{"formula": "MoTaSnSe6", "sg": "P3m1", "xc": "r2SCAN+rVV10", "remark": "without LO-TO splitting", "highest-frequency Γ mode without LO–TO splitting [1/cm]": 287}
{"formula": "GaAl2P3", "sg": "P3m1", "case": "(0001) plane strained biaxially by -1.2%", "xc": "r2SCAN", "remark": "without LO-TO splitting", "highest-frequency Γ mode without LO–TO splitting [1/cm]": 458}
{"formula": "Ge9C", "sg": "R3m", "case": "-1.6% uniaxial deformation along [0001]", "xc": "PBEsol", "remark": "without LO-TO splitting", "highest-frequency Γ mode without LO–TO splitting [1/cm]": 631}
{"formula": "LaY2Sn", "sg": "P4/mmm", "xc": "PBEsol", "remark": "without LO-TO splitting", "highest-frequency Γ mode without LO–TO splitting [1/cm]": 149}